DFT results

According to r²SCAN+SOC, the Al_{Sn} defect in SnSi₃ (R3̄m) (1 out of 8) (remark: doubtful: it includes the strain energy of another functional's geometry) has a substitutional energy of -0.13 eV.
At the DFT (PBEsol) level, RuPt₂NiAl₄ (Pmmm) shows an electronic density of states near the Fermi level (within about 0.4 eV) of 0.359 states/eV per atom, a polycrystalline shear modulus in the Voigt-Reuss-Hill approximation of 64.87 GPa, a VRH Young's modulus of 175.7 GPa, a Voigt-Reuss-Hill Poisson ratio ν_VRH of 0.354, a longitudinal sound velocity v_l (polycrystalline) of 5.293 km/s and a v_t (polycrystal) of 2.516 km/s.
At the DFT (PBEsol) level, a (100) slab of Sb₂POCl (P4/nmm) (slab thickness = 3.9 Å) shows a surface energy γ of 0.22 J m-2.
According to r²SCAN+rVV10, a sheet of β-ZrNI (2-layer) has a harmonic average of the effective mass of holes over crystal directions of 0.493 m_e.
According to rev-vdW-DF2, a (100) slab of Pt₂GeSi (Pmma) (slab thickness = 9.8 Å) (remark: doubtful: it includes the strain energy of another functional's geometry) has a surface energy γ of 0.84 J m-2.
At the DFT-LDA level, a (101̄1) slab of AuCu₄ (R3̄m) (slab thickness = 6.9 Å) shows a vacuum work function of 5.01 eV.
According to PET-OMat-S (machine-learned potential), the Pb_{In} defect (next to 3 P and 1 Sb) in In₄Al₄P₄Sb₃As (R3m) (1 out of 8) has a substitutional energy of 1.13 eV.
At the DFT-LDA level, Nb₃Mo₃C₅N (P31m) (remark: doubtful: the result may owe much to the strain of another method's geometry) shows an electronic density of states near the Fermi level (within about 0.4 eV) of 0.484 states/eV per atom.
According to r2SCAN meta-GGA, the Zn_{Ag} defect in chalcopyrite AgInSe₂ (I4̄2d) (1 out of 8) has a calculated maximum bandgap in the neighbourhood of the Fermi energy of 0.328 eV and a calculated ε(lowest unoccupied) − ε(highest occupied) of 0.000 eV. As measured, undoped AgInSe2 (chalcopyrite, I-42d) has a band gap of 1.2 eV (298 K).
According to RPBE, a neutral C-on-Si antisite in 2H-SiC (P63mc) (36-atom cell) has a calculated maximum bandgap in the neighbourhood of the Fermi energy of 2.219 eV and a calculated ε(lowest unoccupied) − ε(highest occupied) of 2.219 eV. In the lab, undoped SiC (2H, P63mc) shows a band gap of 3.33 eV (indirect).
At the DFT (PBEsol) level, Mg₂Zn₆S₆SeTe (Cm) shows a crystal density of 4.071 g/cm³, an average nearest-neighbor distance of 2.373 Å, an a-axis length of 26.62 Å, a length of lattice vector b of 3.904 Å, a c lattice constant of 6.802 Å and a β (conventional cell) of 104.3 degrees.
At the TPSS level, the Zn_{Al} defect (9-fold site) in Mn₃Ir₂Al₃ (P6̄m2) (Zn doping level: 16.7%) (remark: doubtful: the average over energy may be far from the value at the Fermi level itself, and can even change the other way) shows an electron spin polarization in an energy window around E_F of 0.22 %.
At the PET-OMat-S (machine-learned potential) level, In₅Ga₃Al₂As₁₀ (Pm) shows an enthalpy of formation of -0.29 eV atom⁻¹.
At the WC level, the Si_{N} defect in InN (F4̄3m) (1 out of 16) (remark: doubtful: it includes the strain energy of another functional's geometry) shows a substitutional energy of 2.92 eV.
According to PBE+D3(BJ), Ga4Se3S (P3m1) has an a-axis length of 3.735 Å and a c lattice constant of 15.83 Å.
At the r2SCAN meta-GGA level, the (11-20) surface of SnSiGe2 (R3m) (8.2 Å film, hydrogen-capped) shows an ionization energy of 4.68 eV.
According to HSE06+D3(BJ), Cd₅S₃Se₂ (R3m) has a calculated maximum bandgap in the neighbourhood of the Fermi energy of 1.728 eV and a calculated ε(lowest unoccupied) − ε(highest occupied) of 1.728 eV.
According to DFT (PBEsol), a (110) slab of CoCuAl (F4̄3m) (slab thickness = 5.8 Å) has a surface energy γ of 1.62 J m-2.
According to PBE+D3(BJ), 1T-SnSe₂ (P3̄m1) has an average electron effective mass of 0.26 m_e. In experiments on SnSe2 (P-3m1), the electron mass is 0.4 m_e (single crystal, effective mass, n-type, uncertainty 0.2).
According to DFT (PBEsol), the Nb_{Re} defect (next to 3 As, 3 Re and 3 S) in Re₄As₆S₃ (R3m) (1 out of 8) has an a-axis length of 7.020 Å, a c lattice constant of 17.14 Å, an average of the 9 shortest interatomic distances from the doping site of 2.630 Å and a per-atom volume change ΔV/V_0 of 1.570 %.
At the DFT (PBE) level, a (100) slab of W₂MoSi₆ (C2/m) (slab thickness = 17.8 Å) shows a surface energy γ of 2.39 J m-2.
According to DFT-LDA, ScInAl₂O₆ (P3̄m1) has an average electron effective mass of 0.45 m_e.
At the LAK level, rock-salt SrSe (Fm3̄m) shows a calculated energy gap of 2.84 eV. In the lab, it shows an optical gap of 3.73 eV (NaCl type, 300 K, absorption edge).
According to PBE+D4, a (110) slab of sinoite (Si₂N₂O) (slab thickness = 4.7 Å) has an ionization energy of 6.77 eV.